Simulation summary

## Al<sub>4</sub>SiO<sub>8</sub> (space group #14)
r²SCAN results
formation energy: -3.15 eV/atom